compound, space group, method, ΔE_mix vs. Immm SrPb2Te3 and Immm SrPb2Se3 [meV atom⁻¹]
SrPb2Te2Se, C2, r2SCAN meta-GGA, 15.34